{"formula": "clean copper (111) surface", "case": "tetraisopropoxohafnium adsorbed on a full inhibitor layer of acetylacetone (enol) (bound by Hacac → C5H7O2* + ½ H2; 2.7 per nm²), less one molecule per cell,, 1.48 nm² slab cell, gas phase at 10 Pa", "xc": "transition-state theory on optB88-vdW//r2SCAN+rVV10", "remark": "not checked against measurements; with estimated vibrations", "log10 of the equilibrium fractional coverage by the intact molecule, ignoring reactions (250 °C)": -5.4}
{"formula": "amorphous SiO2 with 4.1×10¹⁴ OH/cm²", "case": "tricarbonyl(trimethylenemethane)ruthenium adsorbed on a full inhibitor layer of methanesulfonic acid (bound by MeSO3H + OH* → CH3SO3* + H2O; 3.4 per nm²), less one molecule per cell,, 1.45 nm² slab cell, gas phase at 10 Pa", "xc": "transition-state theory on ωB97M-V//r2SCAN+rVV10", "remark": "not checked against measurements; one patch of a glass that a learned potential made; the slab has a lower form; with estimated vibrations", "log10 of the equilibrium fractional coverage by the intact molecule, ignoring reactions (250 °C)": -6.2}
{"formula": "amorphous WO3 with an OH density of 4.1 nm⁻², as a model of native W oxide", "case": "HfCl4 adsorbed on a full inhibitor layer of acetic acid (bound by AcOH + OH* → C2H3O2* + H2O; 3.4 per nm²), less one molecule per cell,, 1.46 nm² slab cell, gas phase at 10 Pa", "xc": "transition-state theory on r2SCAN+rVV10", "remark": "not checked against measurements; a structure isn't fully relaxed; one patch of a glass that a learned potential made; with estimated vibrations", "log10 of the equilibrium fractional coverage by the intact molecule, ignoring reactions (250 °C)": -0.1}
{"formula": "clean ruthenium (0001) surface", "case": "MoO2Cl2 adsorbed, 1.01 nm² slab cell, gas phase at 10 Pa", "xc": "transition-state theory on optB88-vdW//r2SCAN+rVV10", "remark": "not checked against measurements; the adsorbed molecule has a nearly broken bond", "log10 of the equilibrium fractional coverage by the intact molecule, ignoring reactions (250 °C)": 0.0}
{"formula": "amorphous HfO2 with 6.7 OH per nm²", "case": "HfCl4 adsorbed on a full inhibitor layer of butanethiol (bound by BuSH + OH* → C4H9S* + H2O; 3.3 per nm²), 1.19 nm² cell, gas at 10 Pa", "xc": "transition-state theory on optB88-vdW//r2SCAN+rVV10", "remark": "not checked against measurements; one patch of a glass that a learned potential made; with estimated vibrations", "log10 of the equilibrium fractional coverage by the intact molecule, ignoring reactions (250 °C)": -0.2}
{"formula": "amorphous TiO2 with 4.1 OH per nm²", "case": "tricarbonyl(trimethylenemethane)ruthenium adsorbed on a full inhibitor layer of pyridine (bound by pyridine + H* → C5H6N*; 1.4 per nm²), 1.46 nm² cell, gas at 10 Pa", "xc": "transition-state theory on HSE06-D3(BJ)//r2SCAN+rVV10", "remark": "not checked against measurements; one patch of a glass that a learned potential made; the reference layer relaxed to a lower form; with estimated vibrations", "log10 of the equilibrium fractional coverage by the intact molecule, ignoring reactions (250 °C)": -6.4}
{"formula": "amorphous Ta2O5 with 4.7×10¹⁴ OH/cm²", "case": "tricarbonyl(trimethylenemethane)ruthenium adsorbed on a full inhibitor layer of aniline (bound by aniline + OH* → C6H6N* + H2O; 3.9 per nm²), 1.27 nm² slab cell, gas phase at 10 Pa", "xc": "transition-state theory on optB88-vdW//r2SCAN+rVV10", "remark": "not checked against measurements; one patch of a glass that a learned potential made; the slab has a lower form; with estimated vibrations", "log10 of the equilibrium fractional coverage by the intact molecule, ignoring reactions (250 °C)": -7.3}
{"formula": "clean TiN (100) facet", "case": "HfI4 adsorbed, 1.16 nm² slab cell, gas phase at 10 Pa", "xc": "transition-state theory on r2SCAN+rVV10", "remark": "not checked against measurements", "log10 of the equilibrium fractional coverage by the intact molecule, ignoring reactions (250 °C)": 0.0}